Calculated properties

Calculations on Pb3SnS3Se (11-20) [R3m] (slab thickness = 4.2 Å) with HSE06 yield a surface energy per unit area of 0.1 J m-2. With SevenNet-l3i5 (machine-learned potential), we obtain for the (110) surface of Ca2Ge3O8 [C2/m] (10.3 Å film) a surface energy per unit area of 0.8 J m-2. With HSE06, we obtain for the (110) surface of Pt4Ni5 [C2/m] (10.0 Å film) (remark: doubtful: it includes the strain energy of another functional's geometry) a surface energy per unit area of 1.7 J m-2. Calculations on the (001) surface of NiSb2 [Pa-3] (6.2 Å film) with HSE12s (remark: doubtful: it includes the strain energy of another functional's geometry) yield a surface energy per unit area of 0.5 J m-2. With HSE06, we obtain for the (10-10) surface of MgLaZn intermetallic [P-62m] (slab thickness = 19.1 Å) (remark: doubtful: it includes the strain energy of another functional's geometry) a surface energy per unit area of 1.0 J m-2. With HISS, we obtain for the (001) surface of NaGaAs (sodium gallium arsenide) [C2/m] (slab thickness = 14.2 Å) (remark: doubtful: it includes the strain energy of another functional's geometry) a surface energy per unit area of 0.2 J m-2. With HSE06, we obtain for the (100) surface of Nb2Cu [P4/nmm] (8.1 Å film) (remark: doubtful: it includes the strain energy of another functional's geometry) a surface energy per unit area of 2.3 J m-2. With PET-OMAD-S (machine-learned potential), we obtain for the (100) surface of Zr2AlSi2 (zirconium aluminum silicide) [Immm] (slab thickness = 3.9 Å) a surface energy per unit area of 1.8 J m-2. Calculations on the (110) surface of Ca3Zn2Ga intermetallic [P4/mmm] (slab thickness = 7.6 Å) with r2SCAN yield a surface energy per unit area of 0.8 J m-2. With PBEsol, we obtain for the (10-10) surface of AlGeO3 [P-31m] (16.8 Å film) a surface energy per unit area of 1.4 J m-2. With HSE06, we obtain for the (0001) surface of AgSnCl3 (silver tin chloride) [R-3] (slab thickness = 12.0 Å) a surface energy per unit area of 0.0 J m-2. With r2SCAN+SOC, we obtain for the (10-10) surface of ScHfP2 (scandium hafnium phosphide) [R-3m] (slab thickness = 10.6 Å) (remark: doubtful: it includes the strain energy of another functional's geometry) a surface energy per unit area of 2.1 J m-2.